Computed values

Within DFT-r2SCAN, Y₄CSeS₂ (P2/m) is found to have an occupied S 3p band center relative to the Fermi level of -4.89 eV.
Y₃Rh₉B₂As (P3̄m1) was studied in DFT-r2SCAN, where its ⟨V_Bader⟩(Y) equals 14.2 Å³, its ⟨V_Bader⟩(Rh) equals 18.7 Å³, its ⟨V_Bader⟩(B) equals 6.3 Å³ and its ⟨V_Bader⟩(As) equals 13.4 Å³.
Within r2SCAN+rVV10, AgF₂ (Pbcn) is found to have an electron effective mass m* of 5.10 m_0.
Within DFT-r2SCAN, MgCo₆P₄ (P6̄m2) is found to have a shear modulus of 101 GPa, an elastic modulus of 261 GPa, a Poisson ratio (ν) of 0.30, a density ρ of 6.78 g/cm3, a bulk modulus B of 213 GPa and a universal anisotropic index of 0.15.